{"compound": "monoclinic HfO2", "system": "hydrogen–nitrogen defect pair (H(i)–N(i)), spin magnetic moments of 0 and 1 μB in charge states 0 and -1, respectively", "method": "HISS", "remark": "a lower electronic state was found; one charge is never the lowest (negative U); such values missed their lab check", "vertical absorption energy for exciting an electron from the defect at charge -1 to the conduction band [eV]": 5.42}